Calculated properties

A substitutional arsenic impurity at the germanium site in nickel tin germanide Ni$_{5}$SnGe in #123 (1/4 substitution) was studied in N12 (remark: doubtful: the average over energy may be far from the value at the Fermi level itself, and can even change the other way), where its D(E) averaged from about 0.4 eV below to about 0.4 eV above E$_{F}$ equals 0.401 states/eV per atom.